Computed values

clean hexagonal La2O3(0001), surface O atom (bonded to 4 La; 1.1 Å below the adsorbate-free surface's top heavy atom) beside reacted SiHCl3 (split into Cl2HSi (on La and O) and Cl (on La)), surface concentration Γ = 0.83 nm⁻² by r²SCAN on r²SCAN+rVV10 geometries (remark: other products may be lower; a little less sure, as it converged slowly) -> atoms-in-molecules (AIM) charge on O with the core vacancy present and its charge counted -0.85 e
clean TiN(100), C atom (in C9H24N3Zr; bonded to 2 H, N and C; C-N 1.45 Å, C-C 1.53 Å; one of 2 alike) of the adsorbed product of the step Zr(NEtMe)4 → Zr(NEtMe)3* + NEtMe*, surface concentration Γ = 0.86 nm⁻² by r²SCAN on r²SCAN+rVV10 geometries (remark: the product may have lower forms) -> Bader charge on C in the ground state 0.42 e, range of initial-state C 1s core-level shifts among like atoms (max − min) 0.23 eV
CH3CHO on Al/Cu-terminated η2-CuAl(001) (axis setting b < c < a) by detailed balance with unit sticking on RPBE//rev-vdW-DF2 (remark: the same calculation in rev-vdW-DF2 missed its lab check on binding energies) -> log10 k_des (s⁻¹) at 200 °C 5.4, log10 k_des (s⁻¹) at 300 °C 7.5, log10 k_des (s⁻¹) at 400 °C 9.0
transition state of the gas-phase ligand exchange Co(acac)2 + SiCl4 → Co(acac)Cl + SiCl3OC(CH3)(CHC(CH3)(O)), quartet path, step 2 of 2; acac: acetylacetonate by ωB97X-D3(BJ) -> scissile Co–O bond distance 2.06 Å, MBO(Co–O) for the bond broken during the reaction 0.43, scissile Si–Cl bond distance 2.70 Å, MBO(Si–Cl) for the bond broken during the reaction 0.36, r(Co–Cl) for the bond made in the reaction 2.26 Å, bond order (Mayer) of the Co–Cl bond formed on going from reactants to products 0.66
ordered GeSe0.25S0.75 [P-1, no. 2], Mo in an interstitial position, chemically ordered alloy by r²SCAN+rVV10 (remark: this charge state isn't settled) -> Bader charge of the Mo atom in charge state +3 1.18 e
amorphous InGaZnO_x (In/Ga/Zn molar ratio 10/1/1), O atom (bonded to 4 In; 2.89 Å from the defect) at an O vacancy (charge 0; the missing O was bonded to 2 In and 1 Ga; nearest metals Ga at 1.5 Å, In at 1.6 Å, In at 2.3 Å, In at 3.2 Å and In at 3.5 Å) by r2SCAN (remark: not checked against measurements; a learned potential made the glass; with the core hole its sign may differ) -> initial-state O 1s core-level binding energy shift relative to the O average in the defect-free film 0.54 eV, O 1s BE shift (initial state only, same atom, defective minus pristine) 0.27 eV
cyclo[C(CF3)CHC(CF3)OSiHO]* → SiHOC(CF3)(CHC(CF3)(O))* on Ir(111) by RPBE//rev-vdW-DF2 (remark: not checked against measurements) -> reaction energy relative to isolated adsorbed species, without coadsorbate interactions 0.67 eV
monoclinic ZrO2 [P2_1/c, no. 14], C-Ti pair (C_{O}–Ti_{Zr}), charge -1, spin 1/2, on the O site with 4 Zr at a mean 2.21 Å, about C1 symmetry, nucleus: Zr with 6 O at 2.04 to 2.32 Å and 1 C at 2.26 Å, 2.26 Å from the atom with the most spin by PBEsol on HSE06 geometries (remark: hardly checked against measurements for such a metal; this charge is never the stable one; the isotropic part lacks core polarization) -> anisotropic component (A∥ − A_iso)/2 of the ⁹¹Zr hyperfine tensor -5.30 MHz